Calculated properties

MgIn2As2, (10-10) film, about 10 Å thick (on the ordered crystal's own axes) | HSE03 (remark: doubtful) | DOS near EF (about ±0.2 eV): 0.530 states/eV per atom
Ni₄Pt₄Fe (No. 139), (110) surface, 11.1 Å thin film | DFT-HSE06 (remark: doubtful: the cells may be in different spin or electronic states, so their differences needn't come from the stated change) | DOS near EF (about ±0.2 eV): 0.298 states/eV per atom | spin polarisation near the Fermi level: -21.28 % | maximum atom-resolved spin moment: 3.627 μ_B